DFT results

Q: What does optB88-vdW//rev-vdW-DF2 give for the reaction Ru(tmm)(CO)* → Ru(CO)* + tmm* on Ru/Si-terminated CsCl-type RuSi(110) (tmm: trimethylenemethane) (remark: this method puts whole depositions too far uphill)?
A: The surface reaction energy ΔE, each adsorbate in its own cell is 0.78 eV.

Q: What does RPBE//rev-vdW-DF2 give for the reaction RhCp(CO)* → Rh(CO)* + (Cp)* on Si-terminated MnP-type RhSi(011) (axes b < a < c) (remark: this method puts whole depositions too far uphill)?
A: The surface reaction energy ΔE, each adsorbate in its own cell is 0.40 eV.